Calculated properties

| crystal | symmetry | system | functional | remark | result |
|---|---|---|---|---|---|
| LaAg2In2 | I4/mmm | - | DFT-LDA | - | density of states within about 0.4 eV of the Fermi level 0.633 states/eV per atom |
| TiNb2Cd | P42/mmc | - | r2SCAN meta-GGA | - | density of states within about 0.4 eV of the Fermi level 1.182 states/eV per atom |
| PdPtSi | P4/nmm | 1 + 1 superlattice | r2SCAN meta-GGA | - | density of states within about 0.4 eV of the Fermi level 0.307 states/eV per atom; shear modulus (Hill average) 64.87 GPa; Young's modulus (Hill average) 175.5 GPa; Poisson's ratio (Hill average) 0.353; longitudinal speed of sound in a polycrystal 4.910 km/s; transverse speed of sound in a polycrystal 2.343 km/s |
| NiAu2Zn | P4/mmm | - | AM05 | - | density of states within about 0.4 eV of the Fermi level 0.440 states/eV per atom |
| NbVCr4 | F-43m | superlattice, 1/1 stacking | AM05 | - | density of states within about 0.4 eV of the Fermi level 1.211 states/eV per atom |
| EuAgAs | P6_3/mmc | - | DFT (PBEsol) | doubtful | density of states within about 0.4 eV of the Fermi level 2.272 states/eV per atom |
| AuIn | Pnma | - | DFT (PBEsol) | - | density of states within about 0.4 eV of the Fermi level 0.305 states/eV per atom |
| ZnSbP | R3m | - | HSE06 hybrid DFT | - | density of states within about 0.4 eV of the Fermi level 0.264 states/eV per atom |